Simulation summary

## bare W(110), reaction AlCl3 → AlCl2* + Cl* at a full inhibitor layer of butanethiol (bound by BuSH → C4H9* + S* + ½ H2; 2.7 per nm²), less one molecule per cell,, 1.48 nm² cell
r2SCAN+rVV10 results
remark: not checked against measurements; other bonds change too
energy of the adsorbed products relative to the separated reactants: -2.93 eV